Computed values

Ru(cyclo[CH2CHCHCHCHCH])* → Ru* + cyclo[CH2CHCHCHCHCH]* on Al/Ru-terminated RuAl(110) was studied in r2SCAN+rVV10//rev-vdW-DF2 (remark: the same calculation in rev-vdW-DF2 missed its lab check; an adsorbate's ring lies on the surface, and has nearly left its metal; DFT didn't follow the whole path; the slab's lower magnetic state isn't used; further bonds break past the saddle), where its intrinsic activation energy of the surface step, from the adsorbed reactant equals 1.30 eV.
Ba incorporated on the Al sublattice in ordered AlSb0.75As0.25 (P-43m) (alloy with ordered site occupancies) was studied in HSE06 (remark: a further charge may be stable; not checked against measurements), where its lowest stable charge state q equals -1 e.
Ir_Si in δ-Ni2Si(100) (Ni termination, depth 3.1 Å) (indexed with b < a < c) was studied in r2SCAN+rVV10 on rescaled rev-vdW-DF2 geometries (remark: the same calculation in rev-vdW-DF2 missed its lab check on pure metals; a whole plane shifted sideways, so it may depend on the slab's size), where its energy of segregation from the corresponding site 3.5 Å deep to this site (negative if favorable) equals -0.17 eV.
Within optB86b-vdW on r2SCAN geometries, Fe incorporated on the Mo sublattice in dimolybdenum nitride (I41/amd) (remark: not checked against measurements; the host's order may not be its lowest; the perfect host can distort, which makes this less sure; may not be converged with the cell's size) is found to have a solution energy of Fe relative to bulk Fe and bulk Mo of 0.39 eV.
Hg incorporated on the Al sublattice in wurtzite aluminum nitride (charge +1, spin 1, about Cs symmetry, nucleus: Al with 4 N at 1.87 to 1.89 Å, 1.89 Å from the atom with the most spin, mean of 2 alike) was studied in PBEsol on HSE06 geometries, where its spin density integrated over the atom's Voronoi cell equals 0.002 electrons.
Within r2SCAN+rVV10, an N atom (bonded to 2 C and Hf; one of 3 alike) of intact adsorbed Hf(NEt2)4 on amorphous SiO2 with 4.1 F per nm² (coverage 0.69 per nm²) (remark: one small patch, and a learned potential made the glass; the surface is metastable, as it has a lower form) is found to have a N–C bond length of 1.46 Å, a N–Hf bond length of 2.02 Å and a vertical offset Δz from the highest non-H atom of the pre-adsorption surface of 1.4 Å.
one Ge interstitial in phosphorus-doped silica glass with one P per eight Si (charge: 0, configurational average over supercells) was studied in r2SCAN (remark: the glass is a bond-switching model), where its q_Bader(Ge) at the starting point of migration equals 1.41 e, its initial-state total magnetic moment for migration equals 0.0 Bohr magnetons, its d_NN(Ge) in the initial state of migration equals 1.82 Å and its network deformation energy of the glass in the initial configuration of the diffusion hop equals 6.73 eV.
the SiF3-Si(SiH3)2GeH3 + H2O2 reaction in water (Si-Si bond oxidation, SiGe cluster model) (explicit solvation by 3 extra waters, 1 molar etchant, oxidation in more than one elementary step) was studied in r2SCAN-D4/SMD//B3LYP-D4 (remark: this method missed its lab check), where its effective activation Gibbs energy at 25 °C (maximum rise above the lowest preceding minimum, reactants included) equals 25.6 kJ mol⁻¹ and its log10 of the per-bond transition state theory rate in s⁻¹ at 25 °C in 1 M etchant equals 8.3.
Within PBEsol on HSE06 geometries, Al on Hf's site next to Sc on Hf's site in monoclinic HfO2 (P21/c) (charge -1, spin 1/2, about C1 symmetry, nucleus: Hf with 7 O at 2.07 to 2.22 Å, 3.14 Å from the atom with the most spin) (remark: this charge is never the stable one) is found to have a spin density integrated over the atom's Voronoi cell of -0.003 electrons.
An O atom (neighbours Zn at 1.91 Å (which has 4 O), In at 2.10 Å (5 O), In at 2.19 Å (6 O)) in underdense amorphous InGaZnO4 of density 4.75 g/cm³ (no defects, quench #6, broadening = 1 eV, energy calibrated to expt. ZnO peak) was studied in LAK with a full core hole on r2SCAN geometries (remark: not checked against measurements; a learned potential made the glass), where its O K-edge σ_abs at peak 1 of 2 equals 1.07 Mb and its O K-edge XAS peak cross-section (peak 2 of 2) equals 0.61 Mb.
Within ωB97M-V//r2SCAN+rVV10, the ligand transfer F* + SiF3Cl → Cl* + SiF4, which hands Cl to a top Ga atom (originally bonded to 3 F and 2 O) on F-terminated β-Ga2O3(010) (11.6 F/nm²) (in-plane supercell area: 1.37 nm2) (remark: not checked against measurements; the surface is metastable, as it has a lower form) is found to have a binding energy of the reactant on the surface before reaction (negative if bound) of -0.87 eV and an E(adsorbed products) − E(separated reactants) of -0.63 eV.
The band of the O-H stretch of hydrogen-bonded OH bonded to Si (3 modes per cell) at the reacting site before the step O-H* + HfCl4 → O-HfCl3* + HCl on β-Si3N4(0001) with 6.0 OH and 6.0 NH per nm² (1.5 nm² cell) was studied in PBEsol (remark: not checked against measurements), where its IR band intensity per simulation cell (electric field along the surface normal) equals 57 km/mol.
An In atom (bonded to 5 O at 2.02 to 2.24 Å) in amorphous In-Zn mixed oxide with a molar In-to-Zn ratio of 2:1 (non-defective cell, melt-quench realization 8) was studied in r2SCAN (remark: such values missed their lab check, which had only other elements; a learned potential made the glass), where its C_Q (e²qQ/h) of ¹¹⁵In equals 352 MHz and its EFG asymmetry parameter η equals 0.63.
A vacant Ti site in rutile titanium dioxide (P42/mnm) (spin magnetic moments of 2 and 1 μB in charge states 0 and -1, respectively) was studied in r2SCAN (remark: one charge is never the lowest (negative U); depends on the cell's size; from an extrapolated curve; such values missed their lab check), where its Franck–Condon shift d_FC in charge state 0, from the geometry of charge state -1 equals 1.19 eV.
A pair made of a Be interstitial defect and As incorporated on the N sublattice in wurtzite gallium nitride (defect charge of +2) was studied in r2SCAN, where its mean Bader charge per atom for 2 Ga atoms lying 1.9 Å from the defect center equals 1.39 e, its mean Bader charge per atom for 2 N atoms lying 2.1 Å from the defect center equals -1.84 e, its atoms-in-molecules (AIM) charge of one gallium atom 2.5 Å from the defect's center equals 1.59 e, its mean Bader charge per atom for 2 N atoms lying 2.8 Å from the defect center equals -1.60 e, its atoms-in-molecules (AIM) charge of one gallium atom 2.9 Å from the defect's center equals 1.60 e and its atoms-in-molecules (AIM) charge of one nitrogen atom 2.9 Å from the defect's center equals -1.84 e.
Within rev-vdW-DF2//r2SCAN+rVV10, the reaction Si3H8(g) → SiH(SiH3)2* + H* (dissociative adsorption; SiH(SiH3)2 goes to the Sn atom and H to the Ge atom) at the two atoms of one dimer (bare Ge and bare Sn) on clean Ge(001)-2×1 (2.56 nm² cell) (remark: not checked against measurements) is found to have a pre-reaction adsorption energy, negative when bound of -0.62 eV and an E(product, best site found) − E(separated reactants) of -1.36 eV.